| Compound | Space group | Case | Method | Remark | Result |
|---|---|---|---|---|---|
| (012) twin plane in monoclinic HfO2 | - | - | DFT-r2SCAN | not checked against measurements; a lower structure may exist; may depend on the cell's size; the boundary is a wide layer | grain boundary energy 1.584 J m-2; excess volume normalized by grain boundary area 0.61 Å |
| dehydrated amorphous SiO2 surface exposing strained silicon atoms and bearing 1.4 free OH groups per square nanometer | - | O atom (bonded to C and Si, and to Si of the surface) of intact adsorbed SiMe3(OMe), at a coverage of 0.69/nm² | r²SCAN+rVV10 | one small patch, and a learned potential made the glass; the surface is metastable, as it has a lower form | oxygen–carbon bond length 1.47 Å; oxygen–silicon bond length 1.75 Å; distance from adsorbate O to the bonded surface Si atom 1.81 Å; Δz above the uppermost heavy atom of the adsorbate-free surface 0.1 Å |
| InGaZnO4 in the amorphous state | - | O atom (bonded to 2 In, 1 Ga and 1 Zn; to 1 In, 1 Ga and 1 Zn without the defect; 3.55 Å from the defect) at an O vacancy holding one H (charge +1; as H on metal; the missing O was bonded to 1 In and 3 Zn; nearest metals Zn at 1.9 Å, Zn at 2.0 Å, In at 2.0 Å, Zn at 2.8 Å and Zn at 3.3 Å) | DFT-r2SCAN | such values missed their lab check; a learned potential made the glass; includes a lasting rearrangement of the glass | C_Q(¹⁷O) -3.13 MHz; η (EFG) 0.77 |
| beta-silicon nitride | - | N on the Si site, charge -2, spin 1/2, about C1 symmetry, nucleus: Si with 4 N at 1.72 to 1.77 Å, 2.8 Å from the atom with the most spin | PBEsol on HSE06 geometries | - | atomic spin population (Voronoi partitioning) 0.018 electrons |
| OH-terminated amorphous Ta2O5 (4.7 OH nm⁻²) | - | reaction O-H* + Hf(NMe2)4 → O-Hf(NMe2)3* + HNMe2 (Hf(NMe2)4 = tetrakis(dimethylamido)hafnium) at a full inhibitor layer of trimethoxy(propyl)silane (bound by Si(nPr)(OMe)3 + H* → SiC5H13O2* + CH4O; 1.6 per nm²), less one molecule per cell,, lateral cell area 1.27 nm², under 10 Pa of gas | transition-state theory on r²SCAN+rVV10 | not checked against measurements; one patch of a glass that a learned potential made; the slab has a lower form; with estimated vibrations | E_a,des of the gaseous product at 250 °C (Arrhenius) 0.70 eV; log10 of the attempt frequency for desorption of the volatile product in s⁻¹ at 250 °C 18.3; 250 °C desorption rate constant of the gaseous product, as log10(k/s⁻¹) 11.5 |
| aqueous conversion of [Ni(C2H3O2)2(H2O)3] (distorted octahedral, triplet, ligand bound by 3 carboxyl O) to [Ni(C2H3O2)2(H2O)2] (octahedral, triplet, ligand bound by 4 carboxyl O) | - | balanced by liquid water; ligand, in any protonation state: acetate | LC-ωPBE-D3(BJ)/SMD//B3LYP-D4 with no outer waters | not checked against measurements | ΔG° at 25 °C -0.2 kJ/mol |
| one Cd atom on free-standing monolayer 1T-PtSe2 with one Se vacancy in the upper face | - | where it lands from above, in a periodic sheet of 47 atoms | r²SCAN+rVV10 | - | highest occupied level relative to vacuum on the atom side -5.09 eV; lowest unoccupied level relative to vacuum on the atom side -4.52 eV |
| substrate-free ZrO2 film with a thickness of 6 cation layers, cut parallel to the (001) plane of the polar Pca21 crystal | - | polar along c, each face with 2 NH in place of 2 O per 27 Å² surface cell, polarity labels refer to the as-cut slab | PBEsol on r²SCAN+rVV10 geometries | not checked against measurements; the film left that phase as it relaxed, and what it became depends on the search; sensitive to the arrangement of H | ΔE_vac (P+ surface minus P− surface) 0.00 eV |
| V2AlC | P63/mmc | Ru migration by the vacancy mechanism, on Al's site, paired with a vacancy of Al | RPBE on r²SCAN geometries | the same calculation in r2SCAN missed its lab check | activation energy of diffusion at a fixed vacancy concentration 1.09 eV |
| wurtzite AlN with Zn on 8.33% of the cation sites and Ti on 8.33% of the cation sites | - | (0001) film at -2% biaxial strain, one quasi-random Al40Zn4Ti4N48 cell, single domain | DFT-PBEsol | not checked against measurements | e33 1.36 C/m²; e31 -0.74 C/m²; e15 -0.43 C/m²; substrate-clamped piezoelectric coefficient (e31,f) -1.19 C/m² |
| gas-phase ion-pair dissociation e⁻ + SnH(NH2)3 → Sn(NH2)3⁺ + H⁻ + e⁻ | - | - | CCSD(T)//ωB97X-D3(BJ) | not checked against measurements; a structure keeps a stray imaginary mode | thermochemical onset at 0 K 8.90 eV |
| electron-impact cracking of CF3CHFCF3 gas to CF3CHFCF2⁺ + F + 2e⁻ | - | parent molecule: 1,1,1,2,3,3,3-heptafluoropropane | PBE0-D3(BJ)//ωB97X-D3(BJ) | - | thermochemical onset at 0 K 13.84 eV |